Calculations on Sc on In's site in bixbyite In2O3 in Ia-3 (C2-symmetric In site, charge +2, no free-carrier scattering, 1e20 defects/cm³, 300 K, relaxation-time approximation) with HSE06 (partly with r2SCAN force constants) + T-matrix and Boltzmann transport (remark: the same calculation in r2SCAN missed its lab check on dopants that give free carriers; the defect's scattering is probably a little low) yield a frequency below which phonons carry 50% of the heat of 1.4 THz and a phonon mean free path at 50% cumulative thermal conductivity of 120 nm.
Calculations on I substituting for C in 3C-SiC in F4̄3m, no. 216 (BTE-RTA, T = 300 K, q = +1, n_def = 1e20 cm⁻³, carrier-phonon scattering not included) with HSE06 (partly with r2SCAN force constants) + T-matrix and Boltzmann transport (remark: the same calculation in r2SCAN missed its lab check on dopants that give free carriers; the defect's scattering is probably a little low; may not be converged in the phonon mesh; from a small supercell, whose images affect the defect strongly) yield a frequency below which phonons carry 50% of the heat of 4.5 THz and a phonon mean free path at 50% cumulative thermal conductivity of 180 nm.
With PBEsol (partly with r2SCAN force constants) + T-matrix and Boltzmann transport, we obtain for Si on O's site in ZnInGaO4 in R3m (ordered model, (1 Zn + 3 In)-coordinated O site, charge +4, Si relaxed off the site, like an interstitial beside a vacancy, no free-carrier scattering, 1e20 defects/cm³, 300 K, relaxation-time approximation) (remark: the same calculation in r2SCAN missed its lab check on dopants that give free carriers; the defect's scattering is probably a little low; the real, disordered material conducts heat much less well; rough, as an atom is too loosely held to be harmonic) a frequency below which phonons carry 50% of the heat of 1.2 THz and a phonon mean free path at 50% cumulative thermal conductivity of 180 nm.